Formula & Symmetry & Theory & Result \\
\hline
TlPbF3 & R3c & r²SCAN with spin–orbit coupling & energy separation of the spin-split valence bands 17 meV; spin-splitting parameter α of the valence band 0.20 eV Å; SOC-induced conduction-band spin splitting 170 meV; spin-splitting coefficient α$_{CB}$ 0.93 eV Å \\
Sr3SnBr8 & C222 & r²SCAN with spin–orbit coupling & energy separation of the spin-split valence bands 4 meV; SOC-induced conduction-band spin splitting 6 meV \\
YbZrSi2O7 & C2 & r²SCAN with spin–orbit coupling & energy separation of the spin-split valence bands 4 meV; SOC-induced conduction-band spin splitting 5 meV; spin-splitting coefficient α$_{CB}$ 0.10 eV Å \\
La[B(OH)$_4$](SO$_4$)·H$_2$O & P-1, No. 2 & r²SCAN with spin–orbit coupling & energy separation of the spin-split valence bands 0.00 meV; spin-splitting parameter α of the valence band 0.00 eV Å; SOC-induced conduction-band spin splitting 0.00 meV; spin-splitting coefficient α$_{CB}$ 0.00 eV Å \\
Bi$_2$Cs$_2$LiSc & Ibam, No. 72 & r²SCAN with spin–orbit coupling & energy separation of the spin-split valence bands 0.00 meV; spin-splitting parameter α of the valence band 0.00 eV Å; SOC-induced conduction-band spin splitting 0.00 meV; spin-splitting coefficient α$_{CB}$ 0.00 eV Å \\
Cl$_6$K$_2$Rb$_3$Tl & C2/m, No. 12 & r²SCAN with spin–orbit coupling & energy separation of the spin-split valence bands 0.00 meV; spin-splitting parameter α of the valence band 0.00 eV Å; SOC-induced conduction-band spin splitting 0.00 meV; spin-splitting coefficient α$_{CB}$ 0.00 eV Å \\
C2H7N & P21/c & r²SCAN with spin–orbit coupling & energy separation of the spin-split valence bands 0.00 meV; spin-splitting parameter α of the valence band 0.00 eV Å; SOC-induced conduction-band spin splitting 0.00 meV; spin-splitting coefficient α$_{CB}$ 0.00 eV Å \\
CaH$_7$Na$_5$ & Cmcm, No. 63 & r²SCAN with spin–orbit coupling & energy separation of the spin-split valence bands 0.00 meV; spin-splitting parameter α of the valence band 0.00 eV Å; SOC-induced conduction-band spin splitting 0.00 meV; spin-splitting coefficient α$_{CB}$ 0.00 eV Å \\
(NH4)2Cd3(SO4)3(OH)2·2H2O & Cmc21 & r²SCAN with spin–orbit coupling & energy separation of the spin-split valence bands 0.00 meV; SOC-induced conduction-band spin splitting 0.00 meV \\
Bi5O7I & C2/m & r²SCAN with spin–orbit coupling & energy separation of the spin-split valence bands 0.00 meV; spin-splitting parameter α of the valence band 0.00 eV Å; SOC-induced conduction-band spin splitting 0.00 meV; spin-splitting coefficient α$_{CB}$ 0.00 eV Å \\
F$_4$HLi$_5$ & R-3m, No. 166 & r²SCAN with spin–orbit coupling & energy separation of the spin-split valence bands 0.00 meV; spin-splitting parameter α of the valence band 0.00 eV Å; SOC-induced conduction-band spin splitting 0.00 meV; spin-splitting coefficient α$_{CB}$ 0.00 eV Å \\
IMgO$_6$Tl & P312, No. 149 & r²SCAN with spin–orbit coupling & energy separation of the spin-split valence bands 3 meV; SOC-induced conduction-band spin splitting 0.00 meV \\